DFT results

We ran LAK on Cd at the Al position (Cd$_{\mathrm{Al}}$) in NbRuAl$_{2}$ [P4/mmm] (25% Cd) and found that its DOS near E$_{F}$ (about ±0.4 eV) is 0.609 states/eV per atom. We ran HSE06+D3 on a sheet of HfPt2S2Se4 [C2/m] (2 layers) and found that its valence band maximum below the vacuum level is 6.00 eV.